Calculated properties

| Crystal | Symmetry | Functional | Result |
|---|---|---|---|
| hafnium telluride (HfTe3) | P2_1/m | r2SCAN+rVV10 | mean Bader charge on hafnium atoms 1.76 e; mean Bader charge on tellurium atoms -0.59 e |
| La-Cu-Al compound La2Cu4Al5 | Fmmm | r²SCAN | ratio of absorption cross-section to particle volume for a small sphere suspended in water at wavelengths of 400 to 700 nm 14 μm²/μm³; ratio of absorption cross-section to particle volume for a small sphere suspended in water at wavelengths of 700 to 1350 nm 4.4 μm²/μm³ |
| calcium manganese vanadium oxide (Ca3Mn2V3O12) | Ia-3d | r2SCAN+U | volume 12.3 Å³ per atom |
| Mg2Pd5ZnB2 | P4/mbm | r²SCAN | absorptive part of the interband relative permittivity at 3 eV 6.7; absorptive part of the interband relative permittivity at 5 eV 7.0 |